DFT results

Neutral La on the Al site (LaAl) (4-fold site) in Al<sub>3</sub>GaLa in I4mm, tetragonal (45-atom cell) was studied in r²SCAN+D4, where its density of electronic states g(E) within roughly 0.4 eV on either side of the Fermi level equals 0.445 states/eV per atom. Within GGA-PBEsol, a substitutional Au impurity at the Pd site (AuPd) in Ag<sub>2</sub>PdY<sub>3</sub> in P4/mmm, tetragonal (1 in 4) is found to have a density of electronic states g(E) within roughly 0.4 eV on either side of the Fermi level of 0.763 states/eV per atom. Neutral Te on the Sb site (TeSb) in SnY<sub>8</sub>Sb<sub>3</sub>Te<sub>4</sub> in R-3m, rhombohedral (32-atom cell) was studied in DFT-LDA, where its density of electronic states g(E) within roughly 0.4 eV on either side of the Fermi level equals 0.404 states/eV per atom. Within optB86b-vdW, a neutral Cu interstitial in CaMg2Cu2 in I4/mmm (25-atom cell) is found to have a density of electronic states g(E) within roughly 0.4 eV on either side of the Fermi level of 0.471 states/eV per atom. Pd<sub>6</sub>Pt<sub>3</sub>Al<sub>2</sub>Li in C2/m, monoclinic was studied in GGA-PBEsol, where its density of electronic states g(E) within roughly 0.4 eV on either side of the Fermi level equals 0.762 states/eV per atom, its G<sub>VRH</sub> equals 68.41 GPa, its VRH-averaged elastic modulus E equals 183.6 GPa, its frequency of the highest optical mode at Γ in the computed cell equals 363.1 cm⁻¹, its mixing energy relative to LiPtPd<sub>2</sub> and AlPtPd<sub>2</sub> in the P4/mmm structure equals 0.568 meV/atom and its Poisson's ratio from the Hill-averaged bulk and shear moduli equals 0.342. RuLiO<sub>3</sub> in C2/m, monoclinic was studied in r²SCAN, where its density of electronic states g(E) within roughly 0.4 eV on either side of the Fermi level equals 0.435 states/eV per atom. Within N12, GaCu<sub>3</sub>Sc<sub>2</sub> in R-3m, rhombohedral is found to have a density of electronic states g(E) within roughly 0.4 eV on either side of the Fermi level of 0.851 states/eV per atom. Within GGA-PBEsol, Y<sub>2</sub>CuGeBi in P6<sub>3</sub>/mmc, hexagonal is found to have a density of electronic states g(E) within roughly 0.4 eV on either side of the Fermi level of 0.275 states/eV per atom.